First-principles data

Q: What does a mean-field microkinetic model on r²SCAN+rVV10//rev-vdW-DF2 (worse than guessing on published processes) give for three-reactant thermal ALD of rhodium on the Rh(111) facet, with a RhH(CO)4 dose, then an O2 dose, then a NH3 dose (doses: 10 Pa for 2 s then 100 Pa for 10 s then 100 Pa for 10 s, with 5 s purges) (remark: this model missed its lab check; the model has no sink for the precursor's carbon, so any that stays limits growth; no sign that the precursor is stable; the slab's lower magnetic state isn't used)?
A: The highest temperature of the ALD window (scanned from 50 to 400 °C) is 100 °C.